With PBEsol (partly with r²SCAN force constants) + T-matrix and Boltzmann transport, we obtain for a P dopant on a Si site in 4H-silicon carbide (P63mc, hexagonal) (4H, Si(k) site, q = +1, defect concentration 1×10²⁰ cm⁻³, free-carrier scattering neglected) (remark: the same calculation in r2SCAN missed its lab check on dopants that give free carriers; the defect's scattering is probably a little low) a mean phonon scattering rate at 2 THz due solely to defect-induced IFC changes of 0.0039 ns⁻¹, a mean phonon scattering rate at 3 THz due solely to defect-induced IFC changes of 0.022 ns⁻¹, a mean phonon scattering rate at 4 THz due solely to defect-induced IFC changes of 0.082 ns⁻¹, a mean phonon scattering rate at 6 THz due solely to defect-induced IFC changes of 0.70 ns⁻¹, a mean phonon scattering rate at 8 THz due solely to defect-induced IFC changes of 4.8 ns⁻¹ and a mean phonon scattering rate at 12 THz due solely to defect-induced IFC changes of 10 ns⁻¹.